DFT results

copper chromium vanadium sulfide CuCr₄VS₈ (space group F4̄3m), transition: Curie by r2SCAN fit to orders -> mean-field TC from exchange constants fitted to the energies of magnetic configurations 340 K, Curie-Weiss temperature from energy mapping 299 K, magnon bandwidth W from a fit to the energies of magnetic configurations 136 meV, spin wave stiffness coefficient from exchange constants fitted to spin configurations 163 meV Å²